First-principles data

an O vacancy near the interface of amorphous SiO2 on amorphous InGaZnO4 (model 2), 5.7 Å into the amorphous SiO2 from interface 2, at a site bonded to 2 Si by hybrid DFT (HSE06) (remark: one site in one model; a metastable level; not converged with the cell's size; this method missed its lab check) → ε(+1/0) − E_VBM, a-InGaZnO4 2.34 eV, Ec − E(+1/0), amorphous InGaZnO4 0.28 eV, ε(+1/0) − E_VBM, a-SiO2 3.38 eV, Ec − E(+1/0), amorphous SiO2 4.09 eV
defect complex V_O + 2 F near the heterointerface of an amorphous Al2O3 film on amorphous InGaZnO4, depth in a-InGaZnO4 = 0.2 Å, relative to interface 1 by hybrid DFT (HSE06) (remark: one site in one model; this method missed its lab check) → ε(+2/0) − E_VBM, a-InGaZnO4 1.34 eV